Within SG4, a neutral Sb interstitial (Sb<sub>i</sub>) in Ga<sub>3</sub>In<sub>3</sub>P<sub>4</sub>Sb<sub>2</sub> in P1 (pure-element reservoirs, 36-atom supercell) (remark: doubtful: it includes the strain energy of another functional's geometry) is found to have a formation energy of 1.2 eV.

A neutral Ga-on-Sn antisite defect (Ga<sub>Sn</sub>) (site 2 of 3) in Sn<sub>4</sub>GaMg<sub>3</sub>Sr<sub>2</sub> in P-4m2 (pure-element reservoirs, 30-atom supercell) was studied in PET-OMAD-S (machine-learned potential), where its formation energy equals 0.2 eV.

A neutral S vacancy (next to 4 Zn) in CdZn2S2Se in P63mc (48-atom cell, from the pure elements) was studied in r²SCAN+D4, where its formation energy equals 4.1 eV.

Within r2SCAN, a neutral vacancy on the Sb sublattice (V<sub>Sb</sub>) (site 2 of 3) in Ga<sub>7</sub>As<sub>2</sub>Sb<sub>5</sub> in I-4m2 (pure-element reservoirs, 28-atom supercell) is found to have a formation energy of 3.2 eV.

Within PET-OMAD-S (machine-learned potential), a neutral Rh-on-Si antisite defect (Rh<sub>Si</sub>) in Rh<sub>5</sub>Ti<sub>2</sub>Si in Pbam (pure-element reservoirs, 32-atom supercell) is found to have a formation energy of 2.8 eV.

A neutral vacancy on the Au sublattice (V<sub>Au</sub>) in AuPdPt<sub>4</sub> in P4/mmm (pure-element reservoirs, 24-atom supercell) was studied in r2SCAN, where its formation energy equals 0.9 eV.

A neutral Sn vacancy in Zr2SnSiTe2 in P-4m2 (24-atom cell, from the pure elements) was studied in N12, where its formation energy equals 2.6 eV.

Within PBEsol, a neutral vacancy on the Al sublattice (V<sub>Al</sub>) (site 3 of 3) in Al<sub>5</sub>PtRh<sub>4</sub> in P4/mmm (pure-element reservoirs, 40-atom supercell) is found to have a formation energy of 2.8 eV.

A neutral Bi-on-Sc antisite defect (Bi<sub>Sc</sub>) (next to 2 Bi, 1 Se and 3 Te) in BiSc<sub>4</sub>Te<sub>2</sub>Se in P2/m (pure-element reservoirs, 32-atom supercell) was studied in r²SCAN+SOC (remark: doubtful: it includes the strain energy of another functional's geometry), where its formation energy equals 3.4 eV.

A neutral vacancy on the W sublattice (V<sub>W</sub>) (site 3 of 3) in Rh<sub>5</sub>W<sub>3</sub> in Amm2 (supercell size: 32 atoms, chemical potential limit: Rh-rich) was studied in MACE-MPA-0 (machine-learned potential), where its formation energy equals 1.7 eV.

A neutral Al-on-Cu antisite in CoCuAl2 in Fm-3m (32-atom cell, from the pure elements) was studied in LDA (remark: doubtful: it includes the strain energy of another functional's geometry), where its formation energy equals 0.6 eV.

Within MS-PBEl, a neutral Hf-on-Pd antisite defect (Hf<sub>Pd</sub>) in PdMoTiHf in P4mm (pure-element reservoirs, 32-atom supercell) (remark: doubtful: it includes the strain energy of another functional's geometry) is found to have a formation energy of 2.2 eV.